According to DFT-PBEsol, GaTlPAs (P3m1) (-1% uniaxial strain along [0001]) has a mean strain normal to the load axis of 0.237 %. At the DFT-PBE level, Ni4CoSi10 (R-3m) (+1.5% uniaxial strain along [0001]) shows a mean strain normal to the load axis of -0.365 %. According to DFT-PBEsol, Fe3Mn3Ge2 (P-6m2) (-3% uniaxial strain along [0001]) has a mean strain normal to the load axis of 0.976 %. At the DFT-PBEsol level, SiO2 (Pna21) (+3.6% uniaxial strain along [001]) shows a mean strain normal to the load axis of -0.214 %. According to DFT-PBEsol, cadmoselite (cadmium selenide) (+1.5% uniaxial strain along [0001]) has a mean strain normal to the load axis of -0.471 %. According to DFT-PBE, Zn2Cd3MgS6 (P3m1) (-0.75% uniaxial strain along [1-100]) has a mean strain normal to the load axis of 0.230 %. At the PBE+D3(BJ) level, SnReS3Se (P3m1) (-1.2% uniaxial strain along [0001]) shows a mean strain normal to the load axis of 0.149 %. At the DFT-PBEsol level, lanthanum silver oxysulfide (LaAgOS) (P3m1) (+1.2% uniaxial strain along [1-100]) shows a mean strain normal to the load axis of -0.535 %.